DFT results

Within r2SCAN+rVV10, titanium replacing zinc in cubic ZnTe [F4̄3m] is found to have a distance between Ti and its nearest neighbor Te in the +1 charge state of 2.70 angstrom, a displacement of Ti from the lattice site in charge state +1 of 0.10 angstrom, a distance between Ti and its nearest neighbor Te in the 0 charge state of 2.75 angstrom, a displacement of Ti from the lattice site in charge state 0 of 0.06 angstrom, a distance between Ti and its nearest neighbor Zn in the -1 charge state of 2.78 angstrom and a displacement of Ti from the lattice site in charge state -1 of 2.55 angstrom.